Relaxed structures from a DFT study of these cases:
- Mo(CO)6 adsorbed on a full inhibitor layer of butanethiol (bound by BuSH → C4H9S* + ½ H2; 5.6 per nm²) on bare TiN(100)
- the reaction [C4H9S]* + Mo(CO)6 → [C4H9S]Mo(CO)5* + CO at a full inhibitor layer of butanethiol (bound by BuSH → C4H9S* + ½ H2; 5.6 per nm²) on bare TiN(100)
- the reaction Mo(CO)6 → Mo(CO)5* + CO* at a full inhibitor layer of butanethiol (bound by BuSH → C4H9S* + ½ H2; 5.6 per nm²) on bare TiN(100)
- Mo(CO)6 adsorbed on a full inhibitor layer of butanethiol (bound by BuSH → C4H9S* + ½ H2; 5.6 per nm²), less one molecule per cell, on bare TiN(100)
- the reaction Mo(CO)6 → Mo(CO)5* + CO* at a full inhibitor layer of butanethiol (bound by BuSH → C4H9S* + ½ H2; 5.6 per nm²), less one molecule per cell, on bare TiN(100)
- the reaction [C4H9S]* + Mo(CO)6 → [C4H9S]Mo(CO)5* + CO at a full inhibitor layer of butanethiol (bound by BuSH → C4H9S* + ½ H2; 5.6 per nm²), less one molecule per cell, on bare TiN(100)

They can include metastable forms and reference structures, such as a clean host or a free molecule. Learned potentials proposed many of the starting structures, and made any amorphous part.

A slab (C46H90MoN80O6S10Ti80), relaxed in r2SCAN+rVV10 with the first 80 atoms held:
313
Lattice="13.3585 0 0 0 13.3585 0 0 0 32.5" pbc="T T F"
N 0 0 6
N 6.679 0 6
Ti 4.676 0.668 6
Ti 11.355 0.668 6
N 2.672 1.336 6
N 9.351 1.336 6
Ti 0.668 2.004 6
Ti 7.347 2.004 6
N 5.343 2.672 6
N 12.023 2.672 6
Ti 3.34 3.34 6
Ti 10.019 3.34 6
N 1.336 4.008 6
N 8.015 4.008 6
Ti 6.011 4.676 6
Ti 12.691 4.676 6
N 4.008 5.343 6
N 10.687 5.343 6
Ti 2.004 6.011 6
Ti 8.683 6.011 6
N 0 6.679 6
N 6.679 6.679 6
Ti 4.676 7.347 6
Ti 11.355 7.347 6
N 2.672 8.015 6
N 9.351 8.015 6
Ti 0.668 8.683 6
Ti 7.347 8.683 6
N 5.343 9.351 6
N 12.023 9.351 6
Ti 3.34 10.019 6
Ti 10.019 10.019 6
N 1.336 10.687 6
N 8.015 10.687 6
Ti 6.011 11.355 6
Ti 12.691 11.355 6
N 4.008 12.023 6
N 10.687 12.023 6
Ti 2.004 12.691 6
Ti 8.683 12.691 6
Ti 0 0 8.112
Ti 6.679 0 8.112
N 4.676 0.668 8.112
N 11.355 0.668 8.112
Ti 2.672 1.336 8.112
Ti 9.351 1.336 8.112
N 0.668 2.004 8.112
N 7.347 2.004 8.112
Ti 5.343 2.672 8.112
Ti 12.023 2.672 8.112
N 3.34 3.34 8.112
N 10.019 3.34 8.112
Ti 1.336 4.008 8.112
Ti 8.015 4.008 8.112
N 6.011 4.676 8.112
N 12.691 4.676 8.112
Ti 4.008 5.343 8.112
Ti 10.687 5.343 8.112
N 2.004 6.011 8.112
N 8.683 6.011 8.112
Ti 0 6.679 8.112
Ti 6.679 6.679 8.112
N 4.676 7.347 8.112
N 11.355 7.347 8.112
Ti 2.672 8.015 8.112
Ti 9.351 8.015 8.112
N 0.668 8.683 8.112
N 7.347 8.683 8.112
Ti 5.343 9.351 8.112
Ti 12.023 9.351 8.112
N 3.34 10.019 8.112
N 10.019 10.019 8.112
Ti 1.336 10.687 8.112
Ti 8.015 10.687 8.112
N 6.011 11.355 8.112
N 12.691 11.355 8.112
Ti 4.008 12.023 8.112
Ti 10.687 12.023 8.112
N 2.004 12.691 8.112
N 8.683 12.691 8.112
Ti 4.662 0.661 10.236
Ti 11.366 0.674 10.223
Ti 0.655 1.997 10.235
Ti 7.358 2.01 10.223
Ti 3.351 3.345 10.224
Ti 10.005 3.333 10.235
Ti 5.998 4.669 10.235
Ti 12.702 4.681 10.223
Ti 1.991 6.004 10.235
Ti 8.694 6.017 10.222
Ti 11.342 7.34 10.234
Ti 4.687 7.353 10.224
Ti 0.68 8.689 10.223
Ti 7.333 8.677 10.235
Ti 3.327 10.012 10.236
Ti 10.03 10.025 10.222
Ti 12.678 11.348 10.235
Ti 6.022 11.36 10.223
Ti 2.015 12.696 10.224
Ti 8.669 12.684 10.235
N 6.673 0.009 10.267
N 2.666 1.344 10.266
N 9.354 1.326 10.268
N 5.347 2.662 10.269
N 12.017 2.68 10.266
N 1.34 3.998 10.269
N 8.009 4.016 10.266
N 10.69 5.334 10.268
N 4.001 5.352 10.266
N 6.683 6.67 10.268
N 13.353 6.688 10.266
N 2.676 8.005 10.269
N 9.345 8.024 10.265
N 12.027 9.341 10.268
N 5.337 9.359 10.266
N 1.33 10.695 10.266
N 8.019 10.677 10.269
N 4.011 12.013 10.27
N 10.681 12.031 10.266
N 0.004 13.349 10.269
N 4.608 0.636 12.294
N 11.414 0.698 12.255
N 0.599 1.972 12.292
N 7.406 2.034 12.257
N 9.95 3.308 12.291
N 3.398 3.37 12.259
N 5.943 4.644 12.292
N 12.75 4.705 12.258
N 1.936 5.979 12.293
N 8.742 6.042 12.256
N 11.286 7.315 12.291
N 4.734 7.378 12.259
N 0.727 8.713 12.258
N 7.279 8.652 12.293
N 3.273 9.987 12.295
N 10.079 10.05 12.253
N 12.623 11.323 12.292
N 6.069 11.385 12.258
N 2.063 12.72 12.259
N 8.615 12.659 12.293
Ti 6.67 0.024 12.376
Ti 9.364 1.314 12.371
Ti 2.663 1.358 12.376
Ti 5.357 2.65 12.372
Ti 12.013 2.695 12.373
Ti 1.35 3.985 12.371
Ti 8.006 4.031 12.373
Ti 10.7 5.322 12.371
Ti 3.999 5.366 12.376
Ti 6.693 6.659 12.372
Ti 13.35 6.701 12.375
Ti 2.686 7.992 12.372
Ti 9.343 8.037 12.373
Ti 12.037 9.328 12.37
Ti 5.335 9.374 12.378
Ti 1.328 10.708 12.376
Ti 8.029 10.665 12.371
Ti 4.022 11.999 12.373
Ti 10.678 12.046 12.374
Ti 0.015 13.335 12.371
S 10.276 0.088 14.509
S 6.265 1.426 14.516
S 2.251 2.745 14.514
S 11.598 4.092 14.51
S 7.6 5.437 14.51
S 3.594 6.754 14.519
S 12.944 8.089 14.512
S 8.951 9.438 14.505
S 4.943 10.763 14.521
S 0.922 12.09 14.515
H 0.067 1.917 15.131
H 9.407 3.293 15.145
H 12.096 11.273 15.149
H 4.084 0.616 15.171
H 5.42 4.636 15.183
H 1.419 5.922 15.158
H 10.757 7.286 15.156
H 6.778 8.629 15.192
H 2.774 9.932 15.186
H 8.096 12.634 15.163
C 5.039 0.764 15.687
C 1.014 2.068 15.663
C 10.361 3.43 15.668
C 6.381 4.779 15.69
C 2.37 6.074 15.681
C 11.713 7.422 15.674
C 7.742 8.773 15.691
C 3.73 10.088 15.699
C 13.048 11.418 15.673
C 9.051 12.784 15.679
H 1.372 1.082 15.967
H 10.709 2.44 15.969
H 6.737 3.792 15.993
H 2.733 5.088 15.982
H 12.063 6.43 15.969
H 8.105 7.786 15.988
H 4.097 9.105 16.004
H 0.045 10.431 15.974
H 9.411 11.8 15.985
H 5.397 13.137 15.993
H 8.455 1.297 16.544
H 0.408 3.934 16.532
H 9.766 5.297 16.544
H 12.444 13.282 16.546
H 4.452 2.639 16.553
H 5.796 6.651 16.565
H 1.779 7.943 16.556
H 11.12 9.283 16.561
H 7.155 10.638 16.573
H 3.153 11.966 16.561
C 8.885 0.347 16.878
C 4.872 1.685 16.887
C 0.82 2.976 16.867
C 10.197 4.345 16.872
C 6.235 5.702 16.891
C 2.186 6.982 16.887
C 11.554 8.331 16.883
C 7.608 9.695 16.893
C 3.557 11.007 16.899
C 12.874 12.332 16.876
H 9.874 0.575 17.292
H 5.86 1.904 17.309
H 1.797 3.19 17.315
H 11.187 4.571 17.284
H 7.232 5.934 17.284
H 3.166 7.19 17.333
H 12.547 8.56 17.289
H 8.61 9.937 17.267
H 4.541 11.214 17.338
H 0.503 12.56 17.296
H 3.001 0.855 17.546
H 12.292 2.139 17.468
H 0.293 6.16 17.495
H 1.666 10.196 17.523
H 11.012 11.486 17.545
H 8.338 3.503 17.553
H 4.391 4.864 17.621
H 9.702 7.483 17.572
H 7.025 12.864 17.555
H 5.784 8.852 17.668
C 13.267 2.356 17.919
C 1.272 6.367 17.941
C 3.987 1.078 17.97
C 9.33 3.728 17.963
C 5.393 5.091 18.004
C 10.696 7.708 17.977
C 6.795 9.08 18.025
C 2.646 10.409 17.967
C 12.001 11.712 17.961
C 8.015 13.092 17.968
H 0.321 1.388 18.223
H 1.675 5.395 18.247
H 4.407 0.114 18.277
H 9.759 2.765 18.259
H 5.829 4.13 18.298
H 11.128 6.744 18.266
H 7.242 8.12 18.304
H 3.051 9.444 18.288
H 12.429 10.749 18.259
H 8.444 12.13 18.267
H 11.41 0.206 18.933
H 7.427 1.588 18.938
H 3.401 2.944 18.923
H 12.678 4.211 18.887
H 8.754 5.585 18.937
H 0.698 8.23 18.908
H 2.067 12.287 18.894
H 4.8 6.941 18.985
H 10.123 9.559 18.96
H 6.219 10.922 19.025
C 7.868 0.622 19.196
C 3.832 1.976 19.191
C 13.086 3.232 19.15
C 9.189 4.615 19.193
C 5.282 5.99 19.229
C 1.101 7.248 19.17
C 10.561 8.59 19.211
C 2.476 11.314 19.179
C 11.85 12.598 19.191
C 6.72 9.978 19.253
H 6.269 6.219 19.64
H 7.721 10.218 19.621
H 8.841 0.819 19.656
H 4.8 2.167 19.661
H 0.682 3.398 19.652
H 10.162 4.806 19.653
H 2.064 7.414 19.66
H 11.536 8.779 19.668
H 3.435 11.492 19.672
H 12.821 12.793 19.655
H 7.231 0.154 19.949
H 3.181 1.52 19.94
H 12.405 2.769 19.87
H 8.549 4.15 19.947
H 0.425 6.791 19.897
H 1.802 10.869 19.915
H 11.21 12.128 19.941
H 4.698 5.508 20.016
H 9.925 8.121 19.966
H 6.171 9.496 20.063
O 3.891 8.952 21.006
O 2.371 4.599 21.081
C 2.544 5.438 21.837
C 3.533 8.208 21.795
O 13.281 8.011 22.732
C 0.972 7.611 22.931
Mo 2.879 6.904 23.232
C 4.8 6.207 23.435
O 5.871 5.821 23.517
C 2.22 5.627 24.704
C 3.226 8.336 24.667
O 1.86 4.922 25.525
O 3.425 9.123 25.469

A slab (C46H90MoN80O6S10Ti80), relaxed in r2SCAN+rVV10 with the first 80 atoms held:
313
Lattice="13.3585 0 0 0 13.3585 0 0 0 32.5" pbc="T T F"
N 0 0 6
N 6.679 0 6
Ti 4.676 0.668 6
Ti 11.355 0.668 6
N 2.672 1.336 6
N 9.351 1.336 6
Ti 0.668 2.004 6
Ti 7.347 2.004 6
N 5.343 2.672 6
N 12.023 2.672 6
Ti 3.34 3.34 6
Ti 10.019 3.34 6
N 1.336 4.008 6
N 8.015 4.008 6
Ti 6.011 4.676 6
Ti 12.691 4.676 6
N 4.008 5.343 6
N 10.687 5.343 6
Ti 2.004 6.011 6
Ti 8.683 6.011 6
N 0 6.679 6
N 6.679 6.679 6
Ti 4.676 7.347 6
Ti 11.355 7.347 6
N 2.672 8.015 6
N 9.351 8.015 6
Ti 0.668 8.683 6
Ti 7.347 8.683 6
N 5.343 9.351 6
N 12.023 9.351 6
Ti 3.34 10.019 6
Ti 10.019 10.019 6
N 1.336 10.687 6
N 8.015 10.687 6
Ti 6.011 11.355 6
Ti 12.691 11.355 6
N 4.008 12.023 6
N 10.687 12.023 6
Ti 2.004 12.691 6
Ti 8.683 12.691 6
Ti 0 0 8.112
Ti 6.679 0 8.112
N 4.676 0.668 8.112
N 11.355 0.668 8.112
Ti 2.672 1.336 8.112
Ti 9.351 1.336 8.112
N 0.668 2.004 8.112
N 7.347 2.004 8.112
Ti 5.343 2.672 8.112
Ti 12.023 2.672 8.112
N 3.34 3.34 8.112
N 10.019 3.34 8.112
Ti 1.336 4.008 8.112
Ti 8.015 4.008 8.112
N 6.011 4.676 8.112
N 12.691 4.676 8.112
Ti 4.008 5.343 8.112
Ti 10.687 5.343 8.112
N 2.004 6.011 8.112
N 8.683 6.011 8.112
Ti 0 6.679 8.112
Ti 6.679 6.679 8.112
N 4.676 7.347 8.112
N 11.355 7.347 8.112
Ti 2.672 8.015 8.112
Ti 9.351 8.015 8.112
N 0.668 8.683 8.112
N 7.347 8.683 8.112
Ti 5.343 9.351 8.112
Ti 12.023 9.351 8.112
N 3.34 10.019 8.112
N 10.019 10.019 8.112
Ti 1.336 10.687 8.112
Ti 8.015 10.687 8.112
N 6.011 11.355 8.112
N 12.691 11.355 8.112
Ti 4.008 12.023 8.112
Ti 10.687 12.023 8.112
N 2.004 12.691 8.112
N 8.683 12.691 8.112
Ti 4.662 0.661 10.235
Ti 11.366 0.673 10.223
Ti 0.655 1.997 10.235
Ti 7.358 2.009 10.223
Ti 3.351 3.345 10.223
Ti 10.006 3.332 10.235
Ti 5.998 4.668 10.235
Ti 12.702 4.681 10.224
Ti 1.99 6.004 10.235
Ti 8.695 6.017 10.223
Ti 11.342 7.34 10.235
Ti 4.687 7.353 10.223
Ti 0.679 8.689 10.224
Ti 7.334 8.676 10.235
Ti 3.326 10.012 10.235
Ti 10.031 10.024 10.223
Ti 12.678 11.348 10.235
Ti 6.023 11.36 10.223
Ti 2.015 12.696 10.224
Ti 8.67 12.684 10.235
N 6.673 0.008 10.266
N 2.665 1.344 10.267
N 9.355 1.326 10.269
N 5.347 2.662 10.269
N 12.016 2.68 10.266
N 1.339 3.998 10.269
N 8.009 4.016 10.266
N 10.691 5.333 10.268
N 4.001 5.352 10.266
N 6.683 6.669 10.268
N 13.352 6.688 10.266
N 2.675 8.005 10.269
N 9.345 8.023 10.266
N 12.027 9.341 10.269
N 5.337 9.36 10.266
N 1.33 10.695 10.267
N 8.019 10.677 10.269
N 4.011 12.013 10.269
N 10.681 12.031 10.266
N 0.004 13.348 10.269
N 4.607 0.636 12.293
N 11.413 0.698 12.258
N 0.6 1.972 12.292
N 7.406 2.034 12.257
N 9.95 3.308 12.291
N 3.398 3.369 12.259
N 5.942 4.643 12.291
N 12.749 4.706 12.258
N 1.936 5.98 12.293
N 8.742 6.041 12.257
N 11.287 7.315 12.292
N 4.735 7.378 12.255
N 0.726 8.713 12.259
N 7.28 8.651 12.293
N 3.272 9.987 12.294
N 10.078 10.049 12.257
N 12.623 11.323 12.293
N 6.07 11.385 12.256
N 2.062 12.721 12.258
N 8.615 12.659 12.292
Ti 6.67 0.023 12.376
Ti 9.365 1.312 12.371
Ti 2.662 1.359 12.376
Ti 5.357 2.649 12.372
Ti 12.014 2.695 12.375
Ti 1.35 3.985 12.372
Ti 8.005 4.03 12.374
Ti 10.701 5.321 12.371
Ti 3.999 5.366 12.374
Ti 6.693 6.658 12.371
Ti 13.35 6.702 12.376
Ti 2.686 7.993 12.371
Ti 9.343 8.038 12.375
Ti 12.037 9.328 12.372
Ti 5.335 9.374 12.375
Ti 1.327 10.71 12.376
Ti 8.03 10.664 12.371
Ti 4.022 12 12.372
Ti 10.678 12.045 12.375
Ti 0.014 13.335 12.372
S 10.274 0.074 14.513
S 6.265 1.42 14.515
S 2.251 2.754 14.517
S 11.601 4.087 14.511
S 7.594 5.427 14.507
S 3.6 6.762 14.508
S 12.943 8.09 14.518
S 8.944 9.429 14.513
S 4.936 10.77 14.513
S 0.923 12.103 14.516
H 9.414 3.27 15.131
H 4.082 0.613 15.166
H 0.066 1.944 15.159
H 5.404 4.632 15.151
H 1.422 5.948 15.162
H 10.759 7.283 15.17
H 6.765 8.616 15.168
H 2.755 9.96 15.168
H 12.101 11.289 15.165
H 8.093 12.616 15.157
C 5.037 0.758 15.683
C 1.019 2.091 15.681
C 10.363 3.413 15.661
C 6.361 4.766 15.669
C 2.379 6.092 15.676
C 11.717 7.418 15.685
C 7.722 8.759 15.682
C 3.712 10.103 15.683
C 13.056 11.433 15.682
C 9.047 12.76 15.677
H 1.375 1.104 15.987
H 10.716 2.424 15.961
H 6.707 3.774 15.967
H 2.736 5.104 15.977
H 12.069 6.425 15.976
H 8.08 7.771 15.981
H 4.068 9.115 15.983
H 0.055 10.444 15.981
H 9.405 11.772 15.975
H 5.392 13.129 15.987
H 0.436 3.967 16.545
H 9.774 5.282 16.539
H 5.784 6.637 16.547
H 1.809 7.968 16.546
H 8.459 1.269 16.553
H 4.454 2.632 16.551
H 11.138 9.281 16.577
H 7.144 10.63 16.561
H 3.133 11.976 16.557
H 12.471 13.301 16.562
C 8.88 0.314 16.882
C 4.872 1.677 16.884
C 0.848 3.01 16.881
C 10.18 4.32 16.868
C 6.207 5.682 16.874
C 2.218 7.008 16.878
C 11.562 8.324 16.897
C 7.561 9.672 16.888
C 3.551 11.019 16.887
C 12.892 12.345 16.888
H 9.868 0.532 17.304
H 5.861 1.895 17.305
H 1.834 3.222 17.311
H 11.16 4.526 17.314
H 7.201 5.9 17.283
H 3.206 7.215 17.306
H 12.555 8.541 17.309
H 8.551 9.885 17.31
H 4.541 11.234 17.307
H 0.523 12.562 17.31
H 2.999 0.857 17.549
H 12.32 2.204 17.532
H 8.286 3.504 17.477
H 0.332 6.206 17.527
H 5.685 8.855 17.549
H 7.008 12.846 17.543
H 4.342 4.863 17.569
H 9.695 7.499 17.577
H 1.677 10.201 17.55
H 11.019 11.521 17.552
C 9.268 3.703 17.922
C 3.989 1.071 17.969
C 13.31 2.408 17.958
C 5.341 5.074 17.97
C 1.321 6.408 17.953
C 10.691 7.708 17.986
C 6.676 9.061 17.969
C 2.668 10.412 17.97
C 12.011 11.731 17.97
C 7.998 13.059 17.963
H 9.669 2.727 18.214
H 4.404 0.104 18.27
H 0.356 1.436 18.259
H 5.759 4.105 18.262
H 1.723 5.436 18.26
H 11.106 6.737 18.278
H 7.087 8.089 18.261
H 3.081 9.442 18.268
H 12.426 10.76 18.262
H 8.414 12.091 18.259
H 7.427 1.558 18.939
H 3.421 2.936 18.936
H 12.76 4.276 18.928
H 8.723 5.561 18.91
H 4.791 6.936 18.95
H 0.799 8.291 18.912
H 2.112 12.276 18.938
H 11.455 0.231 18.95
H 10.144 9.569 18.967
H 6.119 10.919 18.952
C 7.854 0.585 19.195
C 3.845 1.963 19.195
C 13.171 3.297 19.187
C 9.112 4.571 19.162
C 5.224 5.964 19.201
C 1.18 7.301 19.177
C 10.563 8.592 19.22
C 6.539 9.942 19.204
C 2.528 11.3 19.199
C 11.874 12.612 19.204
H 6.207 6.148 19.644
H 8.825 0.766 19.662
H 4.816 2.146 19.663
H 0.786 3.461 19.656
H 10.073 4.716 19.658
H 2.146 7.445 19.671
H 11.54 8.765 19.681
H 7.512 10.114 19.672
H 3.5 11.474 19.668
H 12.847 12.784 19.673
H 7.205 0.121 19.942
H 3.195 1.505 19.945
H 12.511 2.844 19.932
H 8.428 4.117 19.883
H 0.491 6.865 19.903
H 5.887 9.48 19.949
H 1.874 10.845 19.946
H 11.221 12.152 19.95
H 4.594 5.501 19.963
H 9.917 8.132 19.971
O 2.462 4.765 21.304
O 11.459 6 21.386
C 1.786 5.31 22.046
C 12.344 6.087 22.103
O 1.246 9.104 22.085
C 1.01 8.088 22.55
Mo 0.568 6.267 23.395
C 0.102 4.451 24.234
O 13.201 3.441 24.698
C 2.163 6.475 24.675
C 12.707 7.205 24.757
O 3.045 6.594 25.389
O 12.024 7.722 25.511

A slab (C42H81MoN80O6S9Ti80), relaxed in r2SCAN+rVV10 with the first 80 atoms held:
299
Lattice="13.3585 0 0 0 13.3585 0 0 0 32.5" pbc="T T F"
N 0 0 6
N 6.679 0 6
Ti 4.676 0.668 6
Ti 11.355 0.668 6
N 2.672 1.336 6
N 9.351 1.336 6
Ti 0.668 2.004 6
Ti 7.347 2.004 6
N 5.343 2.672 6
N 12.023 2.672 6
Ti 3.34 3.34 6
Ti 10.019 3.34 6
N 1.336 4.008 6
N 8.015 4.008 6
Ti 6.011 4.676 6
Ti 12.691 4.676 6
N 4.008 5.343 6
N 10.687 5.343 6
Ti 2.004 6.011 6
Ti 8.683 6.011 6
N 0 6.679 6
N 6.679 6.679 6
Ti 4.676 7.347 6
Ti 11.355 7.347 6
N 2.672 8.015 6
N 9.351 8.015 6
Ti 0.668 8.683 6
Ti 7.347 8.683 6
N 5.343 9.351 6
N 12.023 9.351 6
Ti 3.34 10.019 6
Ti 10.019 10.019 6
N 1.336 10.687 6
N 8.015 10.687 6
Ti 6.011 11.355 6
Ti 12.691 11.355 6
N 4.008 12.023 6
N 10.687 12.023 6
Ti 2.004 12.691 6
Ti 8.683 12.691 6
Ti 0 0 8.112
Ti 6.679 0 8.112
N 4.676 0.668 8.112
N 11.355 0.668 8.112
Ti 2.672 1.336 8.112
Ti 9.351 1.336 8.112
N 0.668 2.004 8.112
N 7.347 2.004 8.112
Ti 5.343 2.672 8.112
Ti 12.023 2.672 8.112
N 3.34 3.34 8.112
N 10.019 3.34 8.112
Ti 1.336 4.008 8.112
Ti 8.015 4.008 8.112
N 6.011 4.676 8.112
N 12.691 4.676 8.112
Ti 4.008 5.343 8.112
Ti 10.687 5.343 8.112
N 2.004 6.011 8.112
N 8.683 6.011 8.112
Ti 0 6.679 8.112
Ti 6.679 6.679 8.112
N 4.676 7.347 8.112
N 11.355 7.347 8.112
Ti 2.672 8.015 8.112
Ti 9.351 8.015 8.112
N 0.668 8.683 8.112
N 7.347 8.683 8.112
Ti 5.343 9.351 8.112
Ti 12.023 9.351 8.112
N 3.34 10.019 8.112
N 10.019 10.019 8.112
Ti 1.336 10.687 8.112
Ti 8.015 10.687 8.112
N 6.011 11.355 8.112
N 12.691 11.355 8.112
Ti 4.008 12.023 8.112
Ti 10.687 12.023 8.112
N 2.004 12.691 8.112
N 8.683 12.691 8.112
Ti 4.695 0.655 10.211
Ti 11.374 0.672 10.219
N 2.678 1.336 10.233
Ti 0.652 1.997 10.207
Ti 7.364 2.022 10.24
Ti 10.023 3.321 10.246
Ti 5.997 4.662 10.242
Ti 12.7 4.685 10.222
N 10.681 5.346 10.24
Ti 1.981 6.005 10.237
Ti 8.663 6.025 10.21
Ti 4.682 7.335 10.238
Ti 11.338 7.372 10.22
Ti 0.678 8.689 10.224
Ti 7.329 8.678 10.235
Ti 3.332 10.001 10.23
Ti 10.024 10.033 10.221
Ti 12.676 11.345 10.231
Ti 6.028 11.357 10.221
Ti 2.017 12.666 10.203
Ti 8.675 12.7 10.244
N 6.686 0.012 10.267
N 9.362 1.332 10.28
N 5.342 2.666 10.272
N 12.026 2.68 10.263
Ti 3.338 3.361 10.254
N 1.329 4.001 10.273
N 8.016 4.015 10.277
N 3.993 5.346 10.28
N 6.671 6.669 10.272
N 13.344 6.692 10.264
N 2.673 7.999 10.273
N 9.337 8.032 10.261
N 5.336 9.352 10.268
N 12.025 9.351 10.265
N 1.331 10.685 10.263
N 8.02 10.684 10.269
N 4.019 12.004 10.257
N 10.683 12.036 10.269
N 0.011 13.341 10.262
N 4.624 0.62 12.243
N 11.445 0.695 12.249
Ti 2.692 1.334 12.212
N 0.714 1.936 12.234
Ti 10.678 5.349 12.222
N 8.725 6.056 12.241
N 2.078 12.699 12.225
N 7.422 2.04 12.295
N 5.938 4.639 12.305
N 12.649 4.745 12.292
N 1.908 5.981 12.296
N 11.276 7.341 12.276
N 4.724 7.372 12.273
N 0.718 8.71 12.264
N 7.277 8.653 12.295
N 3.274 9.98 12.292
N 10.075 10.058 12.255
N 12.63 11.329 12.297
N 6.072 11.385 12.254
N 8.621 12.667 12.3
Ti 6.669 0.038 12.368
Ti 9.389 1.337 12.391
Ti 5.349 2.663 12.383
Ti 12.064 2.668 12.377
N 3.326 3.327 12.441
N 10.037 3.348 12.426
Ti 1.277 4.003 12.367
Ti 8.023 4.027 12.391
Ti 3.972 5.334 12.398
Ti 6.689 6.647 12.379
Ti 13.325 6.719 12.37
Ti 2.683 7.982 12.371
Ti 9.326 8.059 12.369
Ti 12.032 9.336 12.373
Ti 5.337 9.366 12.379
Ti 1.333 10.706 12.372
Ti 8.027 10.68 12.375
Ti 4.032 11.978 12.355
Ti 10.683 12.057 12.379
Ti 0.036 13.315 12.368
S 10.29 0.128 14.505
S 6.064 1.451 14.524
S 0.012 2.967 14.518
S 7.642 5.426 14.533
S 3.591 6.7 14.533
S 12.926 8.123 14.539
S 8.93 9.481 14.516
S 4.938 10.776 14.513
S 0.978 12.142 14.492
H 3.927 0.351 14.685
H 11.691 4.586 15.148
H 5.492 4.576 15.213
H 1.397 5.917 15.155
H 10.717 7.383 15.211
H 6.752 8.682 15.195
H 2.768 9.937 15.177
H 12.154 11.404 15.216
H 8.086 12.74 15.187
H 3.518 2.766 15.323
C 4.575 0.885 15.393
C 12.425 3.985 15.696
C 6.444 4.745 15.726
C 2.351 6.019 15.683
C 11.677 7.518 15.724
C 7.71 8.836 15.703
C 3.724 10.099 15.688
C 13.12 11.557 15.709
C 9.047 12.892 15.69
H 6.821 3.768 16.038
H 2.684 5.018 15.972
H 8.068 7.854 16.021
H 4.096 9.119 15.996
H 9.387 11.915 16.043
H 4.894 0.143 16.128
H 1.839 1.15 16.06
C 3.812 2.013 16.068
H 12.011 6.542 16.076
H 0.107 10.581 16.061
H 11.056 2.414 16.192
H 13.119 4.669 16.19
H 12.628 0.145 16.462
H 8.495 1.459 16.458
H 7.126 10.724 16.547
H 3.078 11.951 16.549
H 5.825 6.612 16.586
H 1.824 7.894 16.575
H 11.125 9.422 16.554
C 11.758 3.07 16.717
H 9.89 5.225 16.664
C 8.92 0.522 16.838
C 2.575 1.491 16.793
H 4.476 2.522 16.775
C 6.26 5.665 16.922
C 2.209 6.923 16.902
C 11.533 8.468 16.905
C 7.553 9.775 16.891
C 3.55 11.024 16.885
C 12.999 12.55 16.855
H 9.051 3.723 17.026
H 12.531 2.419 17.133
H 1.53 3.357 17.121
H 9.92 0.76 17.217
H 7.241 5.9 17.35
H 3.205 7.105 17.324
H 12.529 8.681 17.312
H 8.544 10.005 17.3
H 4.538 11.295 17.279
H 0.638 12.747 17.265
H 2.854 0.613 17.38
C 9.743 4.465 17.435
H 4.378 4.859 17.596
H 0.298 6.2 17.584
H 9.654 7.688 17.61
H 5.69 8.956 17.588
H 1.725 10.149 17.613
H 11.088 11.862 17.567
H 7.063 13.128 17.627
C 1.953 2.535 17.704
C 11.046 3.801 17.853
C 5.376 5.054 18.006
C 1.306 6.348 17.989
C 10.652 7.897 18.01
C 6.683 9.183 17.994
C 2.72 10.397 17.999
C 12.089 12.053 17.971
C 8.072 13.356 17.988
H 1.15 2.116 18.317
H 5.784 4.076 18.297
H 11.728 4.541 18.292
H 9.254 4.949 18.284
H 1.669 5.357 18.281
H 11.057 6.929 18.329
H 7.106 8.224 18.311
H 3.174 9.444 18.297
H 12.457 11.087 18.336
H 8.494 12.408 18.343
H 2.702 2.962 18.377
H 10.837 3.078 18.649
O 4.867 0.682 18.734
H 11.64 0.654 18.787
H 7.538 1.928 18.823
H 10.148 9.8 18.928
H 6.126 11.07 18.916
H 4.862 6.929 18.969
H 0.833 8.228 18.97
H 2.134 12.259 18.953
C 8.009 0.992 19.139
C 12.004 13.039 19.129
C 5.266 5.949 19.234
C 1.226 7.239 19.222
C 10.547 8.824 19.214
C 6.549 10.103 19.201
C 2.589 11.3 19.218
H 9.013 1.235 19.498
H 12.987 13.195 19.581
H 6.247 6.11 19.689
H 2.215 7.381 19.666
H 11.528 8.992 19.665
H 7.525 10.295 19.656
H 3.571 11.509 19.654
C 4.617 1.099 19.767
H 11.33 12.685 19.913
H 7.443 0.597 19.985
H 4.612 5.517 19.994
H 0.579 6.803 19.985
H 9.893 8.407 19.983
H 5.904 9.666 19.967
H 1.97 10.844 19.993
O 2.358 4.157 20.843
C 3.061 3.299 21.113
O 6.85 3.642 21.368
C 5.937 2.97 21.492
Mo 4.29 1.751 21.682
C 2.627 0.55 21.809
O 1.693 13.255 21.87
C 5.479 0.194 22.297
O 6.133 12.68 22.633
C 4.059 2.32 23.644
O 3.951 2.625 24.738
